HSE06 gives S on O's site next to a vacancy of Si in α-quartz SiO2 in P3221 (charge -1, spin 1/2, about C1 symmetry, nucleus: O with 1 Si at 1.58 Å, 2.22 Å from the atom with the most spin) (remark: this charge is never the stable one) a smallest-magnitude principal value of the ¹⁷O hyperfine tensor of -90.4 MHz, an intermediate-magnitude principal value of the ¹⁷O hyperfine tensor of -91.2 MHz, a largest-magnitude principal value of the ¹⁷O hyperfine tensor of -229 MHz and a core correction A1c to the ¹⁷O Fermi-contact hyperfine coupling of 37.6 MHz.

LDA on PBEsol geometries predicts that a random distribution of Ru on the Al sublattice of cubic Al in Fm-3m (2.9 defects per 100 lattice sites) has a N(EF) of 0.39 states/(eV atom).